With ωB97M-V//ωB97X-D3(BJ), we obtain for gaseous AlMe2(PH3) (name: dimethyl(phosphine)aluminium) an rms radius of the added electron's orbital after fragmentation of the anion of 2.3 Å.